First-principles data

compound & space group & case & theory & remark & theoretical band gap [eV] \\
\hline
In2SeS & Pm & - & PBEsol+D3(BJ) & - & 0.41 \\
In3PSb2 & I-4m2 & +0.5% biaxial strain in the (001) plane & B3LYP & - & 0.33 \\
YGa2AlN4 & P-42m & - & PBEsol & - & 1.47 \\
Mg3ZnO4 & C2/m & - & PBE0@PBE & - & 5.59 \\
PdNiBi2 & P-3m1 & - & RPBE & - & 0.00 \\
Si2GeSn & Pmm2 & +1% biaxial strain in the (001) plane & PW91 & doubtful: so small a gap may close between the k-points & 0.08 \\
LaVO2S & P4/mmm & at 8 GPa & r2SCAN & - & 0.00 \\
MoSeTe & - & 2D sheet & HSEsol & - & 1.75 \\